DFT results

polonium(IV) oxide(311) surface (Fm-3m, #225) | r²SCAN+rVV10 (remark: perhaps lowered by a distortion) | surface energy per unit area 0.81 J m⁻²
CrSiF6(001) surface (P-1, #2) | r²SCAN+U+rVV10 | surface energy per unit area 0.31 J m⁻²
NbHfO3N(101) surface (P2_1, #4) | r2SCAN | surface energy per unit area 1.58 J m⁻²
KRh8Ga6Bi2 (P4/mmm), (100) surface | r2SCAN | surface energy per unit area 1.25 J m⁻²
ZnNiAs(210) surface (P-43m, #215), treated as non-magnetic | r2SCAN | surface energy per unit area 0.90 J m⁻²
Cd2V4C3(0001) surface (R-3m, #166) | r2SCAN | surface energy per unit area 0.65 J m⁻²
Pd5Fe(100) surface (Cmmm, #65) | r2SCAN | surface energy per unit area 1.80 J m⁻²
TlO2H(120) surface (Pmn2_1, #31) | r²SCAN+rVV10 | surface energy per unit area 0.86 J m⁻²
V5CuBiAg5Cs12Te24(011) surface (F222, #22) | r²SCAN+rVV10 | surface energy per unit area 0.24 J m⁻²
Ga4Ba10O(201) surface (I222, #23) | r²SCAN+rVV10 | surface energy per unit area 0.38 J m⁻²
Ga9Rh3Sc2(31-1) surface (C2/c, #15) | r2SCAN | surface energy per unit area 1.39 J m⁻²
La3GeTe2(131) surface (C2/m, #12) | r²SCAN+rVV10 | surface energy per unit area 0.69 J m⁻²
Na2MoO4 (Fd-3m), (100) surface, another cut | r2SCAN (remark: may be polar) | surface energy per unit area 1.38 J m⁻²
CdMg2Te3(33-1) surface (Cc, #9) | r2SCAN | surface energy per unit area 0.35 J m⁻²
Re2Zr(10-10) surface (R-3m, #166) | r2SCAN | surface energy per unit area 3.05 J m⁻²
Be8Ge8BiP15(001) surface (P1, #1) | r2SCAN | surface energy per unit area 0.84 J m⁻²
Hg3Na16Te8(101) surface (I4/mmm, #139) | r²SCAN+rVV10 | surface energy per unit area 0.28 J m⁻²
BiSn2Pt3Hf2Lu(301) surface (C222_1, #20) | r2SCAN | surface energy per unit area 1.66 J m⁻²
In23GdAs8Se24(001) surface (Cm, #8) | r²SCAN+rVV10 (remark: perhaps lowered by a distortion) | surface energy per unit area 0.49 J m⁻²
paraelectric barium aluminum oxide(21-30) surface | r²SCAN+rVV10 | surface energy per unit area 1.64 J m⁻²
Re2Mo3W3Zr4(01-15) surface (R-3m, #166) | r2SCAN | surface energy per unit area 3.07 J m⁻²
Ba4Cd4Ge19 (I-43m), (411) surface | r2SCAN (remark: may be polar) | surface energy per unit area 0.71 J m⁻²
GdCuHg10Se4S8 (P1), (01-1) surface | r²SCAN+rVV10 | surface energy per unit area 0.44 J m⁻²
Al2In2Zn3CdAs4S4(001) surface (P1, #1) | LDA | surface energy per unit area 0.60 J m⁻²